DFT results

a-Ga2O3, O atom (bonded to 3 Ga at 1.86 to 1.94 Å), quenched structure 5, no defects
functional: r²SCAN
remark: such values missed their lab check; a learned potential made the glass
quadrupole coupling C_Q of ¹⁷O: 5.43 MHz
field-gradient asymmetry η: 0.76

bare Ni(111), ordered monolayer of the thiol C6H6S (R-SH → RS* + ½ H2, R = phenyl), 3.21 molecules per nm², 1 per cell
functional: optB88-vdW on rev-vdW-DF2 geometries
remark: not checked against measurements; noisy by about 0.05 eV
work function of the uncoated surface: 5.38 eV

the reaction cyclo[C(CHCH)CH(O)CHCHCH]* → cyclo[C(CHC)CH(O)CHCHCH]* + H* on Rh(100)
functional: harmonic transition-state theory on rev-vdW-DF2
remark: this method missed its lab check on barriers
log10 of the forward rate constant in s⁻¹ (200 °C): 8.3
log10 of the forward rate constant in s⁻¹ (300 °C): 9.2
log10 of the forward rate constant in s⁻¹ (400 °C): 9.8
log10 of the backward rate constant in s⁻¹ (300 °C, per site at unit coverages): 7.7

M-phase (P21/c) ZrO2 (-111) film with 6 layers of metal ions and vacuum on both sides, with 2 H2O taken up on each face, doped with 2 N for O and 1 O vacancy per 44 Å² cell, dopants in the second cation layer
functional: r2SCAN on r2SCAN+rVV10 geometries
remark: not checked against measurements; sensitive to the arrangement of H
change on doping in the vacuum-level step (face near the dopants minus far face): 0.23 eV